Simulation summary

α-cristobalite SiO2(101) surface with 4.9 single silanols/nm², etch step (*CH2)SiF3 + HCl(g) → *CH3 + SiClF3(g) (HCl breaking the last Si-C back bond), cell area 1.63 nm²
functional: r²SCAN+rVV10
remark: this method missed its lab check on barriers
forward barrier from the adsorbed state: 2.03 eV
transition-state energy relative to the separated reactants: 1.59 eV
reverse activation barrier with respect to the adsorbed final state: 2.32 eV

Ge(111), with one H on each top Ge atom, etch step (*Ge)GeH2F + HCl(g) → *GeH + GeH2ClF(g) (HCl breaking the last Ge-Ge back bond), 1.25 nm² cell
functional: rev-vdW-DF2//r²SCAN+rVV10
remark: r2SCAN+rVV10 missed its lab check on barriers
forward barrier from the adsorbed state: 1.31 eV
transition-state energy relative to the separated reactants: 1.00 eV
reverse activation barrier with respect to the adsorbed final state: 1.29 eV